Calculated properties

formula  case  method  remark  internuclear distance r(Si–Si), attacked atom to leaving atom [angstrom]  Si–N distance (attacked atom to the molecule's N) [angstrom]  separation between the incoming molecule's N and the transferred H [angstrom]  distance d(Si–H) between the leaving and transferred atoms [angstrom]
glassy SiO_x at x = 1.5 (Si$_{44}$O$_{66}$ structural model)  reaction Si-Si + NH3 → Si-NH2 + H-Si of one molecule with one Si-Si bond, at one 2.42 Å bond picked for a low transition state, with the attacked Si bonded to 2 O and 2 Si, and the leaving Si to 2 O and 2 Si at angles of 101°, 105° and 125° to the bond, in the product  r2SCAN+rVV10  the glass is a bond-switching model  3.66  1.71  2.46  1.48